First-principles data

1. orthorhombic Hf3Zr2MnGaSb2 (Amm2, No. 38), magnetic moments reversed on every other (001) plane: DFT-HSE06 average DOS within approximately ±0.4 eV of the Fermi level 0.346 states/eV per atom, largest atomic spin magnetic moment 4.469 μ_B, energy relative to the FM-initialized state -8.60 meV per Mn atom
2. HfIr6Ge6 (P6/mmm): DFT-PBEsol average DOS within approximately ±0.4 eV of the Fermi level 0.288 states/eV per atom
3. hexagonal CaLaPt2Ni6B2 (P6/mmm, No. 191), -2% (0001) biaxial strain: WC average DOS within approximately ±0.4 eV of the Fermi level 0.433 states/eV per atom, E_strain 11.44 meV atom⁻¹, average in-plane stress (tensile positive) -6.869 GPa
4. Pt2GeSn (Amm2): DFT-PBEsol average DOS within approximately ±0.4 eV of the Fermi level 0.415 states/eV per atom, energy relative to the Pmmn ordering 34.28 meV atom⁻¹
5. LaCu3O4 (Pm-3n): DFT-r2SCAN average DOS within approximately ±0.4 eV of the Fermi level 0.406 states/eV per atom
6. trigonal Ti4S2Se5Te (P3m1, No. 156): r2SCAN+D3(BJ) average DOS within approximately ±0.4 eV of the Fermi level 0.336 states/eV per atom
7. monoclinic BaSrRu2Rh4In8 (P2/m, No. 10): HISS+SOC average DOS within approximately ±0.4 eV of the Fermi level 0.403 states/eV per atom
8. PbSi4C (P3m1): BEEF-vdW average DOS within approximately ±0.4 eV of the Fermi level 0.172 states/eV per atom